## Al2Ga3N6Sc (space group P-4m2), neutral oxygen at an interstitial site, 48-atom cell, from the pure elements
DFT-HSE06 results
formation enthalpy: -0.09 eV

## Ca2SnSe4 (space group Cmmm), neutral Se-on-Sn antisite, 28-atom cell, from the pure elements
BEEF-vdW results
remark: doubtful: it includes the strain energy of another functional's geometry
formation enthalpy: 1.74 eV

## CdMg2Se4Zn (space group P3m1), neutral oxygen at an interstitial site, 32-atom cell, from the pure elements
DFT-PBEsol results
formation enthalpy: -0.78 eV

## AuInN2Ti4 (space group P-6m2), neutral titanium-on-gold antisite, 32-atom cell, from the pure elements
DFT-r2SCAN results
formation enthalpy: 0.70 eV

## LaP2Rh2 (space group P4/nmm), neutral vacancy on the rhodium sublattice (5-fold site), 40-atom cell, from the pure elements
DFT-r2SCAN results
formation enthalpy: 2.24 eV

## C4Ge3Si7 (space group P1), neutral vacancy on the carbon sublattice (site 2 of 4), 28-atom cell, from the pure elements
DFT-r2SCAN results
formation enthalpy: 1.36 eV

## Y8Si3Te3Se (space group R-3m), neutral Si vacancy, 30-atom cell, from the pure elements
r2SCAN+D3(BJ) results
formation enthalpy: 2.73 eV

## Ba2Pd4ScSn3 (space group P-4m2), neutral vacancy on the palladium sublattice (site 3 of 3), 30-atom cell, from the pure elements
r2SCAN+SOC results
remark: doubtful: it includes the strain energy of another functional's geometry
formation enthalpy: 1.86 eV